compound & space group & functional & result \\
\hline
MnCoIrGa & F-43m & r²SCAN & largest local spin moment inside an integration sphere 3.57 Bohr magnetons \\
C$_{4}$H$_{4}$BrN$_{2}$NaO$_{3}$ & C2/c, monoclinic & r2SCAN+rVV10 & band gap pressure coefficient 40.0 meV/GPa; calculated change in band gap per unit volumetric strain -0.85 eV; calculated volume deformation potential of the minimum direct band gap -0.91 eV; bulk modulus (K) 21.3 GPa \\
SnNb$_{2}$F$_{11}$ & Ibam, orthorhombic & r²SCAN & average volume of tin atoms by Bader partitioning 18.1 Å³; average volume of niobium atoms by Bader partitioning 9.4 Å³; average volume of fluorine atoms by Bader partitioning 14.6 Å³ \\
Y$_{8}$PdAg$_{2}$ & C2/m, monoclinic & r²SCAN & μ_Pd 0.07 Bohr magnetons \\
ZrTi$_{2}$Co & P4/mmm, tetragonal & r²SCAN & per-atom electron population of the occupied Zr(4d) states 3.4; Zr 4d-band center vs. E$_{F}$ (occupied states) -1.35 eV; per-atom electron population of the occupied Ti(3d) states 2.9; Ti 3d-band center vs. E$_{F}$ (occupied states) -1.59 eV; per-atom electron population of the occupied Co(3d) states 7.8; Co 3d-band center vs. E$_{F}$ (occupied states) -2.51 eV \\
Sr$_{3}$In$_{3}$Al$_{2}$ & C2/m, monoclinic & r²SCAN & DOS at the Fermi level 0.45 per eV per atom \\
NaScPuBr$_{6}$ & P-31c, trigonal & r2SCAN+rVV10 & average electron effective mass 3.90 m_0 \\
CsCdScO3 & Cmcm & r²SCAN & calculated minimum direct band gap 3.17 eV \\